rev-vdW-DF2 gives a neutral Pt-on-Se antisite (next to 2 Sn and 1 Ti) in TiSn2PtSe8 (P2/m) (24-atom cell, from the pure elements) (remark: doubtful: it includes the strain energy of another functional's geometry) a defect formation energy of 0.8 eV.
hybrid DFT (HSE06) predicts that monoclinic NiMn₂Pt₆Fe₃ (C2/m) (remark: not the ground state; doubtful: the cell isn't fully relaxed) has an atomic volume of 15 Å^3/atom.
DFT (PBEsol) gives a tetragonal Mo₂TaTi(110) slab (P4mm) (11.1 Å thick) a mean density of states in a window of roughly ±0.2 eV centred on EF of 1.011 states/eV per atom.
r²SCAN+SOC gives a tetragonal Bi₄SnSc₅(110) slab (I4/m) (19.8 Å thick) an electron work function of 4.4 eV.
PBEsol+D3 predicts that a neutral In-site vacancy (site 4 of 6) in trigonal Ga₂In₆Te₃Se₅ (P3m1) (relative to the pure elements, supercell of 48 atoms) (remark: doubtful: it includes the strain energy of another functional's geometry) has a defect formation energy of 2.0 eV.
DFT (r2SCAN) gives Zr substituting for Hf in YHfGe (P4/nmm) (1 in 8) a substitution energy E_sub of -0.2 eV.
DFT (LDA) gives a monoclinic Al₃Ga₂Mg₂(100) slab (C2/m) (4.7 Å thick) a mean density of states in a window of roughly ±0.2 eV centred on EF of 0.401 states/eV per atom.
BEEF-vdW gives a trigonal Al₃NbTi₂(11-20) slab (P-3m1) (9.0 Å thick) (remark: doubtful: it includes the strain energy of another functional's geometry) an E_surf of 1.7 J/m2.
DFT (PBEsol) gives tetragonal Ga₄CuCo₅ (P4/mmm) an E_form of -0.2 eV/atom.
DFT (PBEsol) gives a neutral Cs vacancy (5-fold site) in Cs2BeO2 (C2/m) (30-atom cell) a net μ_spin per cell of 1 μ_B and a largest atomic spin magnetic moment of 0.164 μ_B.
hybrid DFT (HSE06) predicts that SrLaIr2Ga2 (P-3m1) (remark: doubtful: it includes the strain energy of another functional's geometry) has an E_form of -0.7 eV/atom.
rev-vdW-DF2 predicts that a Cd-for-Ga substitution in tetragonal GaNi₄Sc₂Ge₃ (P-4m2) (on 1 of 4 sublattice sites) (remark: doubtful: it includes the strain energy of another functional's geometry) has a substitution energy E_sub of 1.4 eV.
hybrid DFT (HSE06) gives orthorhombic AuCs₄Br₃ (Cmmm) a calculated width of the largest electronic gap close to EF of 3.896 eV and a calculated electronic gap between occupied and empty levels of 3.896 eV.
hybrid DFT (HSE06) predicts that a trigonal MnBaP₂S₈(10-10) slab (P-3) (10.0 Å thick) has an electron affinity of 5.1 eV.
DFT (PBEsol) predicts that an orthorhombic Nb₈Ge(110) slab (Fmmm) (8.3 Å thick) has an E_surf of 2.4 J/m2.
DFT (r2SCAN) predicts that a neutral P-site vacancy (site 2 of 3) in orthorhombic Ga₃P₂As (C222) (cell size N_atoms = 24) has a calculated electronic gap between occupied and empty levels of 0.000 eV.
hybrid DFT (HSE06) predicts that a Bi-for-S substitution (site 2 of 3) in orthorhombic ordered Hg₀.₂₅Zn₀.₇₅S (Pmn2₁) (on 1 of 16 sublattice sites) has a cell length a of 7.957 Å, a lattice constant b of 6.777 Å, a unit-cell parameter c of 6.507 Å, a ⟨d⟩ from the doped site to its 4 NNs of 2.691 Å and a change in average atomic volume of 2.922 %.
DFT (r2SCAN) gives an orthorhombic ordered AlAs₀.₂Sb₀.₈(100) slab (Imm2) (6.4 Å thick) a VBM depth below vacuum of 5.3 eV.
SOGGA gives Rh2Ni3 (Immm) (remark: doubtful: it includes the strain energy of another functional's geometry) an E_form of 0.1 eV/atom.
DFT (PBEsol) gives NiAlP (F-43m) a lowest zone-centre optic mode frequency (negative when imaginary) of 258.2 cm⁻¹.
rVV10 predicts that monoclinic Sn₃VSSe₇ (Cm) has a calculated VBM–CBM gap of 0.0 eV.
HSE12 predicts that orthorhombic IrRbCsClBr₅ (Imm2) has a largest atomic spin magnetic moment of 0.770 μ_B.
DFT (PBEsol) gives a tetragonal GaRhRuTa(100) slab (I-4m2) (6.2 Å thick) an electron work function of 4.6 eV.
DFT (PBEsol) gives a Ga-for-Si substitution in wurtzite-stannite CdCu₂SiS₄ (on 1 of 4 sublattice sites) a substitution energy E_sub of 0.4 eV.